Simulation summary

At the r2SCAN level, an O atom (bonded to 2 In and 1 Zn at 1.93 to 2.22 Å) in amorphous 1:2:1 indium-gallium-zinc oxide (no defects, quench #4) (remark: such values missed their lab check; a learned potential made the glass) shows a quadrupole coupling C_Q of ¹⁷O of 2.76 MHz and a field-gradient asymmetry η of 0.74.
According to r2SCAN, an O atom (bonded to 1 In and 2 Zn at 1.92 to 2.12 Å) in a-InGaZnO4 at a low density of 4.75 g/cm³ (no defects, quench #6) (remark: such values missed their lab check; a learned potential made the glass) has a quadrupole coupling C_Q of ¹⁷O of 4.45 MHz and a field-gradient asymmetry η of 0.39.
According to r2SCAN, an O atom (bonded to 3 Ga and 1 Zn at 1.88 to 2.22 Å) in amorphous 1:3:2 indium-gallium-zinc oxide (no defects, quench #2) (remark: such values missed their lab check; a learned potential made the glass) has a quadrupole coupling C_Q of ¹⁷O of -2.97 MHz and a field-gradient asymmetry η of 0.46.
According to HSE06 on r²SCAN geometries, an O atom (bonded to 2 In and 2 Zn; to 2 In and 1 Zn without the defect; 3.62 Å from the defect) at an O vacancy holding one H (charge -1; as H on metal; the missing O was bonded to 1 In, 1 Ga and 2 Zn; nearest metals Zn at 2.0 Å, In at 2.1 Å, Zn at 2.3 Å, Ga at 2.4 Å and Zn at 2.9 Å) in amorphous 5:1:6 indium-gallium-zinc oxide (remark: such values missed their lab check; a learned potential made the glass; it may ionize in a larger cell; metals trap two of the electrons, and in HSE06 such forms are almost never as stable as charge +1) has a quadrupole coupling C_Q of ¹⁷O of -3.40 MHz.
According to LAK on r²SCAN geometries, an O atom (bonded to 3 In; 2.89 Å from the defect) at interstitial H (charge -1; as H on metal; nearest metals In at 1.8 Å, In at 2.0 Å, In at 2.8 Å, In at 3.2 Å and In at 3.3 Å) in glassy In2O3 (remark: such values missed their lab check; a learned potential made the glass; usually not the lowest form at this charge) has a quadrupole coupling C_Q of ¹⁷O of 4.86 MHz.
At the HSE06 on r²SCAN geometries level, an O atom (bonded to 3 In and 1 Ga; 2.40 Å from the defect) at interstitial H (charge +1; as a hydroxyl; nearest metals Ga at 2.4 Å, In at 2.5 Å, Ga at 2.5 Å, In at 2.6 Å and In at 3.3 Å) in amorphous indium-gallium oxide (3:1 In:Ga) (remark: such values missed their lab check; a learned potential made the glass) shows a quadrupole coupling C_Q of ¹⁷O of -0.81 MHz.
At the HSE06 on r²SCAN geometries level, an O atom (bonded to 1 Ga and 2 Zn at 1.88 to 2.03 Å) in amorphous In-Ga-Zn oxide (In:Ga:Zn = 2:2:1) (defect-free, quenched sample 1) (remark: such values missed their lab check; a learned potential made the glass) shows a quadrupole coupling C_Q of ¹⁷O of -3.37 MHz.
According to r2SCAN, an O atom (bonded to 1 In and 2 Ga; 3.03 Å from the defect) at interstitial H (charge +1; as a hydroxyl; nearest metals Ga at 2.4 Å, In at 2.4 Å, Zn at 2.5 Å, Ga at 2.6 Å and Ga at 2.9 Å) in amorphous 2:3:1 indium-gallium-zinc oxide (remark: such values missed their lab check; a learned potential made the glass) has a quadrupole coupling C_Q of ¹⁷O of 5.80 MHz and a field-gradient asymmetry η of 0.50.
According to r2SCAN, an O atom (neighbours Ga at 1.82 Å (which has 4 O), In at 2.19 Å (6 O), In at 2.21 Å (6 O); 2.72 Å from the defect) at an O vacancy holding one H (charge +1; as H on metal; the missing O was bonded to 2 In and 1 Zn; nearest metals In at 2.1 Å, In at 2.1 Å, Zn at 2.2 Å, In at 3.2 Å and Zn at 3.2 Å) in amorphous 5:1:3 indium-gallium-zinc oxide (remark: such values missed their lab check; a learned potential made the glass) has a quadrupole coupling C_Q of ¹⁷O of 3.64 MHz and a field-gradient asymmetry η of 0.54.
At the r2SCAN level, an O atom (bonded to 1 In and 3 Ga; 3.71 Å from the defect) at interstitial H (charge +1; as a hydroxyl; nearest metals Ga at 2.3 Å, In at 2.4 Å, Ga at 2.5 Å, Ga at 2.8 Å and In at 3.0 Å) in amorphous In-Ga-Zn oxide (In:Ga:Zn = 2:1:1) (remark: such values missed their lab check; a learned potential made the glass) shows a quadrupole coupling C_Q of ¹⁷O of 2.28 MHz and a field-gradient asymmetry η of 0.74.
At the HSE06 on r²SCAN geometries level, an O atom (bonded to 1 In, 1 Ga and 1 Zn at 1.82 to 2.21 Å) in amorphous 1:1:4 indium-gallium-zinc oxide (no defects, quench #2) (remark: such values missed their lab check; a learned potential made the glass) shows a quadrupole coupling C_Q of ¹⁷O of 5.49 MHz.
At the r2SCAN level, an O atom (bonded to 3 In at 2.12 to 2.21 Å) in amorphous 4:2:3 indium-gallium-zinc oxide (no defects, quench #6) (remark: such values missed their lab check; a learned potential made the glass) shows a quadrupole coupling C_Q of ¹⁷O of 4.08 MHz and a field-gradient asymmetry η of 0.14.
According to LAK on r²SCAN geometries, an O atom (bonded to 2 In and 2 Zn; 2.80 Å from the defect) at interstitial H (charge -1; as H on metal; nearest metals Zn at 1.7 Å, In at 1.8 Å, Zn at 2.5 Å, In at 2.8 Å and Zn at 3.3 Å) in amorphous indium-zinc oxide (1:1 In:Zn) (remark: such values missed their lab check; a learned potential made the glass; usually not the lowest form at this charge; the sign means little, as η is near 1) has a quadrupole coupling C_Q of ¹⁷O of -3.08 MHz.
At the r2SCAN level, an O atom (bonded to 2 In and 2 Ga; 3.17 Å from the defect) at an O vacancy (charge 0; the missing O was bonded to 3 In and 1 Ga; nearest metals Ga at 1.8 Å, In at 1.8 Å, In at 2.2 Å, In at 2.5 Å and Ga at 3.3 Å) in amorphous indium-gallium oxide (1:1 In:Ga) (remark: such values missed their lab check; a learned potential made the glass) shows a quadrupole coupling C_Q of ¹⁷O of -1.94 MHz and a field-gradient asymmetry η of 0.81.
At the HSE06 on r²SCAN geometries level, an O atom (bonded to 1 In, 1 Ga and 2 Zn at 1.92 to 2.22 Å) in amorphous In-Ga-Zn oxide (In:Ga:Zn = 1:3:6) (defect-free, quenched sample 4) (remark: such values missed their lab check; a learned potential made the glass) shows a quadrupole coupling C_Q of ¹⁷O of -2.54 MHz.
At the HSE06 on r²SCAN geometries level, an O atom (bonded to 2 In and 1 Zn; 3.59 Å from the defect) at interstitial H (charge +1; as a hydroxyl; nearest metals Zn at 2.3 Å, In at 2.6 Å, In at 2.8 Å, Ga at 2.8 Å and Zn at 3.3 Å) in amorphous 1:1:2 indium-gallium-zinc oxide (remark: such values missed their lab check; a learned potential made the glass) shows a quadrupole coupling C_Q of ¹⁷O of 6.06 MHz.